Simulation summary

With PET-MAD-S 1.6 (machine-learned potential), we obtain for trigonal ZnRa₂F₆ (P3̄m1) (remark: without LO-TO splitting) a highest optical phonon frequency at Γ of 394 cm-1. With HSE06, we obtain for hexagonal Y₂CS (P6₃/mmc) a formation enthalpy of -1.48 eV/atom. Calculations on GaInAsBi (P3m1) with PBEsol yield a c33 of 85.60 GPa, a c44 of 18.19 GPa, an isotropic Poisson ratio (VRH) of 0.307, a polycrystalline longitudinal sound velocity of 3.398 km/s, a transverse elastic wave velocity in the polycrystal of 1.794 km/s and an elastic Debye temperature θD of 192.4 K. With LDA, we obtain for rhombohedral AlMgPSe (R3m) a formation enthalpy of -0.85 eV/atom. With AM05, we obtain for tetragonal ordered CuGa₀.₂₅Al₀.₇₅ (P4/mmm) a density of states within about 0.2 eV of the Fermi energy of 0.270 states/eV per atom. With LDA, we obtain for monoclinic ordered Al₀.₂₅Ga₀.₇₅Se (C2) a volume per atom of 22.8 Å3/atom. Calculations on rhombohedral InZrSeS (R3m) with PBEsol yield a c13 of 16.62 GPa, a c33 of 67.66 GPa, a c44 of 14.64 GPa, an isotropic Poisson ratio (VRH) of 0.268, a polycrystalline longitudinal sound velocity of 3.583 km/s and a transverse elastic wave velocity in the polycrystal of 2.017 km/s. With HSEsol, we obtain for MnFeZn4 (P4/mmm) (remark: doubtful) a volume per atom of 13.8 Å3/atom.